amorphous Si₃N₄, surface groups: 4.3 NH₂/nm² + 4.3 NH/nm², HfCl4 adsorbed on a full inhibitor layer of hexafluoroacetylacetone (enol) (bound by Hhfac + NH2* → C5HO2F6* + NH3; 1.7 per nm²), less one molecule per cell,, supercell area of 1.16 nm² / transition-state theory on optB88-vdW//r2SCAN+rVV10 (remark: not checked against measurements; one patch of a glass that a learned potential made; the slab has a lower form; with estimated vibrations) / Arrhenius activation energy of molecular desorption (250 °C) 1.77 eV / log10 of the rate constant of molecular desorption in s⁻¹ (150 °C) -3.6 / log10 of the rate constant of molecular desorption in s⁻¹ (250 °C) 0.4 / log10 of the rate constant of molecular desorption in s⁻¹ (350 °C) 3.2
bare Mo(110) surface, tetrakis(dimethylamido)hafnium adsorbed on a full inhibitor layer of butanal (bound by butanal → C4H7O* + ½ H2; 5.9 per nm²), less one molecule per cell,, supercell area of 1.54 nm² / transition-state theory on optB88-vdW//r2SCAN+rVV10 (remark: not checked against measurements; with estimated vibrations) / Arrhenius activation energy of molecular desorption (250 °C) 0.83 eV / log10 of the rate constant of molecular desorption in s⁻¹ (150 °C) 9.2 / log10 of the rate constant of molecular desorption in s⁻¹ (250 °C) 11.1 / log10 of the rate constant of molecular desorption in s⁻¹ (350 °C) 12.4
a-Al₂O₃ with an OH site density of 7.2 sites/nm², trimethylaluminium adsorbed on a full inhibitor layer of acetic acid (bound by AcOH + OH* → C2H3O2* + H2O; 5.4 per nm²), supercell area of 1.11 nm² / transition-state theory on r2SCAN+rVV10 (remark: not checked against measurements; one patch of a glass that a learned potential made; the reference layer relaxed to a lower form; the slab has a lower form; with estimated vibrations) / Arrhenius activation energy of molecular desorption (250 °C) 1.31 eV / log10 of the prefactor of molecular desorption in s⁻¹ (250 °C) 19.0 / log10 of the rate constant of molecular desorption in s⁻¹ (150 °C) 3.4 / log10 of the rate constant of molecular desorption in s⁻¹ (250 °C) 6.4 / log10 of the rate constant of molecular desorption in s⁻¹ (350 °C) 8.4
bare (100) face of TiN, bis(ethylcyclopentadienyl)ruthenium adsorbed on a full inhibitor layer of chlorotrimethylsilane (bound by SiMe3Cl → SiC3H9* + Cl*; 2.2 per nm²), supercell area of 1.78 nm² / transition-state theory on optB88-vdW//r2SCAN+rVV10 (remark: not checked against measurements; with estimated vibrations) / Arrhenius activation energy of molecular desorption (250 °C) 0.89 eV / log10 of the rate constant of molecular desorption in s⁻¹ (150 °C) 7.7 / log10 of the rate constant of molecular desorption in s⁻¹ (250 °C) 9.7 / log10 of the rate constant of molecular desorption in s⁻¹ (350 °C) 11.1
bare WC(0001), ending in W, MoCl5 adsorbed, supercell area of 0.88 nm² / transition-state theory on optB88-vdW//r2SCAN+rVV10 (remark: not checked against measurements; a lower, reacted state exists; the adsorbed molecule has a nearly broken bond) / Arrhenius activation energy of molecular desorption (250 °C) 5.73 eV / log10 of the rate constant of molecular desorption in s⁻¹ (150 °C) -49.5 / log10 of the rate constant of molecular desorption in s⁻¹ (250 °C) -36.4 / log10 of the rate constant of molecular desorption in s⁻¹ (350 °C) -27.6 / log10 of the rate constant of molecular desorption in s⁻¹ (450 °C) -21.2
a-HfO₂ with an OH site density of 6.7 sites/nm², methylsilane adsorbed, supercell area of 1.19 nm² / transition-state theory on HSE06-D3(BJ)//r2SCAN+rVV10 (remark: not checked against measurements; one patch of a glass that a learned potential made) / Arrhenius activation energy of molecular desorption (250 °C) 0.62 eV / log10 of the rate constant of molecular desorption in s⁻¹ (150 °C) 8.1 / log10 of the rate constant of molecular desorption in s⁻¹ (250 °C) 9.6 / log10 of the rate constant of molecular desorption in s⁻¹ (350 °C) 10.5 / log10 of the rate constant of molecular desorption in s⁻¹ (450 °C) 11.2
α-cristobalite SiO₂(101) with a surface NH₂ density of 4.9 nm⁻², MoCl5 adsorbed, supercell area of 1.63 nm² / transition-state theory on optB88-vdW//r2SCAN+rVV10 (remark: not checked against measurements; the slab has a lower form; the surface is metastable, as it has a lower form) / Arrhenius activation energy of molecular desorption (250 °C) 1.52 eV / log10 of the rate constant of molecular desorption in s⁻¹ (150 °C) 0.0 / log10 of the rate constant of molecular desorption in s⁻¹ (250 °C) 3.5 / log10 of the rate constant of molecular desorption in s⁻¹ (350 °C) 5.8 / log10 of the rate constant of molecular desorption in s⁻¹ (450 °C) 7.5
bare (100) face of TiC, HfCl4 adsorbed on a full inhibitor layer of butanethiol (bound by BuSH → C4H9S* + H*; 2.5 per nm²), less one molecule per cell,, supercell area of 1.21 nm² / transition-state theory on rev-vdW-DF2//r2SCAN+rVV10 (remark: not checked against measurements; with estimated vibrations) / Arrhenius activation energy of molecular desorption (250 °C) 2.62 eV / log10 of the rate constant of molecular desorption in s⁻¹ (150 °C) -13.5 / log10 of the rate constant of molecular desorption in s⁻¹ (250 °C) -7.5 / log10 of the rate constant of molecular desorption in s⁻¹ (350 °C) -3.5
bare Ru(0001) surface, MoO2Cl2 adsorbed on a full inhibitor layer of butylphosphonic acid (bound by BuPO3H2 → PC4H10O3* + ½ H2; 5.7 per nm²), less one molecule per cell,, supercell area of 1.57 nm² / transition-state theory on rev-vdW-DF2//r2SCAN+rVV10 (remark: not checked against measurements; the reference layer relaxed to a lower form; with estimated vibrations) / Arrhenius activation energy of molecular desorption (400 °C) 1.86 eV / log10 of the rate constant of molecular desorption in s⁻¹ (250 °C) -0.5 / log10 of the rate constant of molecular desorption in s⁻¹ (400 °C) 3.5 / log10 of the rate constant of molecular desorption in s⁻¹ (550 °C) 6.0
a-TiO₂ with an OH site density of 4.1 sites/nm², trimethoxy(propyl)silane adsorbed, supercell area of 1.46 nm² / transition-state theory on rev-vdW-DF2//r2SCAN+rVV10 (remark: not checked against measurements; one patch of a glass that a learned potential made) / Arrhenius activation energy of molecular desorption (250 °C) 1.06 eV / log10 of the rate constant of molecular desorption in s⁻¹ (150 °C) 7.8 / log10 of the rate constant of molecular desorption in s⁻¹ (250 °C) 10.2 / log10 of the rate constant of molecular desorption in s⁻¹ (350 °C) 11.9 / log10 of the rate constant of molecular desorption in s⁻¹ (450 °C) 13.0
bare C54-TiSi2(001), acetylacetone (enol) adsorbed, 1.57 nm² cell / transition-state theory on optB88-vdW//r2SCAN+rVV10 (remark: not checked against measurements; the slab has a lower form) / Arrhenius activation energy of molecular desorption (250 °C) 2.30 eV / log10 of the rate constant of molecular desorption in s⁻¹ (150 °C) -8.6 / log10 of the rate constant of molecular desorption in s⁻¹ (250 °C) -3.3 / log10 of the rate constant of molecular desorption in s⁻¹ (350 °C) 0.2 / log10 of the rate constant of molecular desorption in s⁻¹ (450 °C) 2.7
bare W(110) surface, HfCl4 adsorbed on a full inhibitor layer of thiophene (bound by thiophene → C4H4S*; 2.7 per nm²), supercell area of 1.48 nm² / transition-state theory on r2SCAN+rVV10 (remark: not checked against measurements; with estimated vibrations) / Arrhenius activation energy of molecular desorption (250 °C) 0.74 eV / log10 of the prefactor of molecular desorption in s⁻¹ (250 °C) 18.3 / log10 of the rate constant of molecular desorption in s⁻¹ (150 °C) 9.5 / log10 of the rate constant of molecular desorption in s⁻¹ (250 °C) 11.2 / log10 of the rate constant of molecular desorption in s⁻¹ (350 °C) 12.3
bare Cu(111), NH3 adsorbed on a full inhibitor layer of acetylacetone (enol) (bound by Hacac → C5H7O2* + ½ H2; 2.7 per nm²), 1.48 nm² cell / transition-state theory on optB88-vdW//r2SCAN+rVV10 (remark: r2SCAN+rVV10 missed its lab check on layers' densities and losses; includes a rearrangement of the surface) / Arrhenius activation energy of molecular desorption (250 °C) 0.47 eV / log10 of the rate constant of molecular desorption in s⁻¹ (150 °C) 11.1 / log10 of the rate constant of molecular desorption in s⁻¹ (250 °C) 12.2 / log10 of the rate constant of molecular desorption in s⁻¹ (350 °C) 12.9
bare Co(0001) surface, acetylacetone (enol) adsorbed, supercell area of 0.84 nm² / transition-state theory on r2SCAN+rVV10 / Arrhenius activation energy of molecular desorption (250 °C) 1.31 eV / log10 of the prefactor of molecular desorption in s⁻¹ (250 °C) 19.0 / log10 of the rate constant of molecular desorption in s⁻¹ (150 °C) 3.4 / log10 of the rate constant of molecular desorption in s⁻¹ (250 °C) 6.4 / log10 of the rate constant of molecular desorption in s⁻¹ (350 °C) 8.4 / log10 of the rate constant of molecular desorption in s⁻¹ (450 °C) 9.8
hydroxylated monoclinic ZrO2(-111), with 4.5 bridging OH per nm², MoO2Cl2 adsorbed on a full inhibitor layer of aniline (bound by aniline + OH* → C6H6N* + H2O; 2.3 per nm²), 1.33 nm² cell / transition-state theory on HSE06-D3(BJ)//r2SCAN+rVV10 (remark: not checked against measurements; with estimated vibrations) / Arrhenius activation energy of molecular desorption (400 °C) 2.24 eV / log10 of the rate constant of molecular desorption in s⁻¹ (250 °C) -2.9 / log10 of the rate constant of molecular desorption in s⁻¹ (400 °C) 1.9 / log10 of the rate constant of molecular desorption in s⁻¹ (550 °C) 5.0
a-Ta₂O₅ with an OH site density of 4.7 sites/nm², trimethoxy(propyl)silane adsorbed, supercell area of 1.27 nm² / transition-state theory on HSE06-D3(BJ)//r2SCAN+rVV10 (remark: not checked against measurements; one patch of a glass that a learned potential made; the slab has a lower form) / Arrhenius activation energy of molecular desorption (250 °C) 1.59 eV / log10 of the rate constant of molecular desorption in s⁻¹ (150 °C) 2.7 / log10 of the rate constant of molecular desorption in s⁻¹ (250 °C) 6.3 / log10 of the rate constant of molecular desorption in s⁻¹ (350 °C) 8.7 / log10 of the rate constant of molecular desorption in s⁻¹ (450 °C) 10.5